{"formula": "N on O's site in amorphous In-Ga oxide (In:Ga = 1:1)", "case": "at an O site originally bonded to Ga at 1.81 Å, In at 2.05 Å, In at 2.21 Å", "xc": "DD-PBE0", "remark": "a learned potential made the glass; not checked against measurements, and a related check on crystals missed; one site in one model", "transition level (+1/−1) below E_c [eV]": 1.18, "transition level (+1/−1) above E_v [eV]": 2.35}
{"formula": "Cl on O's site in amorphous Ga-Zn oxide (Ga:Zn = 5:1)", "case": "at an O site originally bonded to Ga at 1.84 Å, Ga at 1.92 Å, Ga at 1.96 Å", "xc": "DD-PBE0", "remark": "a learned potential made the glass; not checked against measurements; one site in one model", "transition level (+1/−1) below E_c [eV]": 0.11}
{"formula": "O at an interstitial site in amorphous InGaZnO4 formed by cooling at 3 K/ps", "case": "at a site where it rests at charge 0 as a peroxide ion, with O bonded to In at 2.19 Å, In at 2.22 Å, Zn at 2.26 Å, and O bonded to Ga at 2.10 Å, Zn at 2.11 Å", "xc": "HSE06 (relaxed in HSE06)", "remark": "a learned potential made the glass; not checked against measurements, and a related check on crystals missed; the RPA puts such levels lower in energy; one site in one model", "transition level (0/−2) below E_c [eV]": 1.08}
{"formula": "self-trapped holes (peroxide, charge state +2) in amorphous In-Zn-O (In:Zn = 1:3)", "case": "on atoms within a few Å of an O site at the VBM, initial O–Zn bond lengths 1.91, 1.93, 1.97 and 2.18 Å", "xc": "HISS", "remark": "a learned potential made the glass; not checked against measurements, and a related check on crystals missed; one site in one model", "transition level (+2/0) below E_c [eV]": 1.57, "transition level (+2/0) above E_v [eV]": 1.38}